1. TiNbRu4Al2 [R-3m], neutral Ru-on-Ti antisite, 32-atom cell, from the pure elements: DFT-PBEsol E$_{f}$ 2.57 eV